Formula, Symmetry, Case, Theory, Formation enthalpy [eV/atom], observed
KOsO3, No. 148, -, r2SCAN+rVV10, -1.43, -
Sr2NdO3, No. 71, -, r2SCAN+rVV10, -3.00, -
Tl2WO3(TeO3), No. 198, -, r2SCAN, -1.52, -
Ti2PoO6, No. 15, -, HSE06, -2.43, -
TaSe3, P21/m, no spin, optB86b-vdW, -0.64, -
SbOF2, P-1, -, HSE06+D3, -1.81, -
DyLuO2S, No. 156, -, r2SCAN, -3.50, -
Li2CuSb, No. 216, -, r2SCAN+rVV10, -0.47, -
RbCu2I2Br, No. 44, -, r2SCAN+rVV10, -0.73, -
CaDy2Ta2WN6, No. 62, -, r2SCAN, -1.43, -
GaZr2NbO8, No. 121, -, r2SCAN, -3.10, -
Al2BC, No. 156, -, r2SCAN, 0.10, -
HoLuTcH6, No. 216, -, r2SCAN, -0.59, -
TaC, P63/mmc, -, PBEsol, -0.67, "TaC (phase not stated): formation enthalpy = -144.1 kJ/mol (single crystal, 298.15 K, extrapolated to x = 1 from TaC_x data, oxygen bomb calorimetry)"
AlSbSe, No. 6, -, r2SCAN+rVV10, -0.56, -
Tl2AlHf(AsO4)3, No. 198, -, r2SCAN, -1.97, -
ordered InGaGe0.5Si0.5As1.5P0.5, No. 8, -, r2SCAN+rVV10, -0.27, -
Cd2ZnSe2S, No. 36, -, r2SCAN+rVV10, -0.79, -
La4GeI5, No. 12, -, r2SCAN+rVV10, -1.54, -
HfZr2N4, No. 166, -, r2SCAN, -1.76, -
(C2H6)(CH4)(HCl)2(PBrF2), P1, -, r2SCAN+rVV10, -0.59, -
MgMnF6, No. 148, -, r2SCAN+U, -3.05, -
Sn2TeI2, R-3m, -, r2SCAN+rVV10, -0.41, -
wurtzite-derived ZnSiN2, -, -, r2SCAN, -0.96, -
TiTaO4, No. 14, -, r2SCAN+U, -3.23, -
Ba2SrCoO4(O2), No. 2, -, r2SCAN+U, -2.19, -
Cs3In2As3, Cmme, -, r2SCAN, -0.58, -
Mo2P4O15, No. 4, -, r2SCAN+U, -2.28, -
NaInP2, No. 113, -, r2SCAN+rVV10, -0.38, -
BiIn2GaO5, No. 187, -, r2SCAN, -1.70, -
RbBiO2, No. 60, -, r2SCAN+rVV10, -1.46, -
CaAl2O4, No. 11, -, r2SCAN, -3.34, CaAl2O4 (orthorhombic): formation enthalpy = -2326 kJ/mol